* CaCu2O2 in I41/amd: LDA+U volume 12.2 Å³/atom